* (011) TaAlNa2O5 surface (space group Cc): r²SCAN surface energy 1.18 J/m2
* (011) Ba3P surface (space group C2/m): LDA (remark: perhaps lowered by a distortion) surface energy 0.36 J/m2
* Zn3AsI3 (space group Pmm2), (100) surface: r2SCAN+rVV10 surface energy 0.35 J/m2
* (100) Al3IrHf2 surface (space group Ama2): r²SCAN surface energy 2.01 J/m2
* (121) SnCd2SiAs4 surface (space group I-4): r2SCAN+rVV10 surface energy 0.82 J/m2
* (001) KCsAs surface (space group P4/mbm): r2SCAN+rVV10 surface energy 0.26 J/m2
* Nb4WSi3 (space group I4/mcm), (321) surface: r²SCAN surface energy 2.55 J/m2
* (100) NaGeTe2 surface (space group P2/m): r²SCAN surface energy 0.18 J/m2
* (210) TlK2AsTe3 surface (space group P2_13): r2SCAN+rVV10 surface energy 0.31 J/m2
* (101) PdCa2Na7 surface (space group P4/mmm): r²SCAN surface energy 0.36 J/m2
* (010) PtGeTe surface (space group Pca2_1): r2SCAN+rVV10 surface energy 0.80 J/m2
* (1-20) GaZnCd2Si2As5S surface (space group P1): r²SCAN surface energy 0.55 J/m2
* (010) Al4Cu3Si4 surface (space group Ibam): r²SCAN surface energy 0.95 J/m2
* (100) NbTa3Ti4Gd4Ca4O28 surface (space group P2/m): r²SCAN surface energy 1.23 J/m2
* (310) Ru4PrB4 surface (space group P4_2/n): LDA surface energy 2.56 J/m2
* (110) NbTlI3Br2Cl surface (space group P1): r2SCAN+rVV10 (remark: may be polar) surface energy 0.20 J/m2
* (11-20) BiSnRb surface (space group P6_3mc): r²SCAN surface energy 0.36 J/m2
* (001) W3Nb12La2O37 surface (space group C2/m): PBEsol surface energy 0.66 J/m2
* CsTaI6 (space group C2/c), (312) surface: r2SCAN+rVV10 surface energy 0.20 J/m2
* (105) SnMg2As2Se surface (space group I-4m2): r²SCAN (remark: may be polar) surface energy 0.75 J/m2
* Ni3CuSi4 (space group Pm), (011) surface, no spin: r²SCAN surface energy 1.47 J/m2
* Li2ZnGa (space group F-43m), (331) surface: r²SCAN surface energy 0.91 J/m2
* (0001) Pt2Se3 surface (space group R-3m): r2SCAN+rVV10 surface energy 0.22 J/m2
* V2O5 (vanadia) (space group P4/nmm), (001)-oriented surface: r²SCAN surface energy 0.08 J/m2
* (310) TiAlCaN3 surface (space group Cc): r²SCAN (remark: may be polar) surface energy 1.93 J/m2
* (01-12) Sc2NaS3 surface (space group P-3m1): r2SCAN+rVV10 surface energy 0.68 J/m2
* (21-31) C40 tantalum disilicide surface: r²SCAN surface energy 2.28 J/m2
* ZrTi3 (space group Pmmn), (201) surface: r²SCAN surface energy 2.06 J/m2
* (101) W4Ta5B2 surface (space group Cmmm): r²SCAN surface energy 3.22 J/m2
* (110) GaPdLi2 surface (space group F-43m): r²SCAN surface energy 0.96 J/m2
* SrPt2Ge2 (space group P21/c), (010) surface: r²SCAN (remark: perhaps lowered by a distortion) surface energy 0.94 J/m2
* (211) Ir3Ni surface (space group Pm-3m): r²SCAN surface energy 2.67 J/m2